Calculated properties

4H-silicon carbide, Ca substituting for Si, 4H, Si(k) site, q = -1, S = 1/2, approx. Cs symmetry | r²SCAN on HSE06 geometries | total spin population on the C atoms 0.91 electrons | total spin population on the Ca atoms 0.07 electrons | total spin population on the Si atoms 0.02 electrons
diamond (carbon), substitutional vanadium, S = 1 center with charge -1, pseudo-T<sub>d</sub> symmetry | r²SCAN on HSE06 geometries | total spin population on the C atoms 0.39 electrons | total spin population on the V atoms 1.61 electrons
monoclinic HfO2 in P21/c, C on O's site next to Ti on Hf's site, charge +1, spin 1/2, on the O site with 3 Hf at a mean 2.08 Å, about C1 symmetry | HSE06 (remark: this charge is never the stable one) | total spin population on the C atoms 0.61 electrons | total spin population on the Hf atoms 0.05 electrons | total spin population on the O atoms 0.24 electrons | total spin population on the Ti atoms 0.09 electrons